[hybrid DFT (HSE06)] (110)-oriented orthorhombic GaInSSe surface (space group Pmn2_1), 11.8 Å film (remark: doubtful: the cells may differ in a second way, such as a distortion that only some of them made, so their differences needn't come from the stated change): theoretical smallest direct gap = 2.500 eV
[hybrid DFT (HSE06)] (100)-oriented orthorhombic ordered Mg0.5Zn0.5S surface (space group Pnma), 9.4 Å film: theoretical smallest direct gap = 3.358 eV
[DFT-PBEsol] (010)-oriented monoclinic Sn5BaTe6 surface (space group C2/m), 20.4 Å film: theoretical smallest direct gap = 0.322 eV
[AM05] (001)-oriented trirutile zinc tantalate surface, 13.7 Å film: theoretical smallest direct gap = 2.441 eV [lab value: bulk ZnTa2O6 (Pbcn): band gap 4.36 eV]